First-principles data

DFT (r2SCAN) predicts that Al2In2P3Sb (#8) has a mean bond length between the P site and its 4 nearest neighbours of 2.489 angstrom.

DFT (r2SCAN) predicts that In5GaP2Bi4 (C2) has a mean bond length between the P site and its 4 nearest neighbours of 2.574 angstrom.

DFT (r2SCAN) gives GaInP2 (#8) a mean bond length between the P site and its 4 nearest neighbours of 2.462 angstrom.